DFT results

## 4H-SiC (space group P63mc), Ir on Si's site, 4H polytype, charge +1, on the Si site with 4 C at 1.88 to 1.89 Å
r2SCAN meta-GGA results
remark: such values missed their lab check
initial-state contribution to the C 1s XPS binding-energy shift from the pristine crystal, averaged over 4 atoms 2.0 Å from the defect centre: 1.30 eV
C 1s EB(defective) − EB(pristine) in the initial-state picture for an atom 3.1 Å from the defect centre: 0.61 eV
initial-state contribution to the C 1s XPS binding-energy shift from the pristine crystal, averaged over 3 atoms 3.6 Å from the defect centre: 0.40 eV